First-principles data

Zr2InN(0001)/ThRh3(111) | r2SCAN+rVV10 | work of separation 4.51 J/m² | shortest distance across 2.57 Å | contact potential 0.689 eV
RuB2(110)/tetragonal PbTiO3(100) | r2SCAN+rVV10 (remark: this method failed a lab check: work of separation) | work of separation 1.66 J/m²
Fm-3m Ir(100) on F-43m CdS(110), fit 4 | r2SCAN+rVV10 | shortest distance across 2.31 Å | interface dipole 0.720 eV
HfC(100)/Au(100) | r2SCAN+rVV10 | work of separation 2.30 J/m² | shortest distance across 2.17 Å | contact potential -0.988 eV
CaPdF6(01-12) on a Si2N2O(100) substrate | r2SCAN+rVV10 with HSE06 band edges | valence offset (film less substrate) -2.41 eV | conduction offset (film less substrate) -4.62 eV
hexagonal GaN(10-10) on a Ca4Sb2O(001) substrate | r2SCAN+rVV10 with HSE06 band edges | valence offset (film less substrate) -1.89 eV | conduction offset (film less substrate) -0.0551 eV
calcium-ferrite-type CaGa2O4 (Pnma, #62) | HSE06 hybrid DFT | theoretical least direct gap 5.18 eV | theoretical band gap with spin-orbit coupling 5.08 eV
CaZn2As2 (P-3m1, #164) | r2SCAN meta-GGA | formation energy -0.8 eV per atom